Computed values

1. MoN<sub>2</sub> in No. 194: r2SCAN meta-GGA strongest IR peak position 772 cm⁻¹, highest infrared intensity among the vibrational modes 18.2 km/mol, summed IR intensity ΣI_IR 32.1 km/mol, maximum polar LO phonon wavenumber 774 cm⁻¹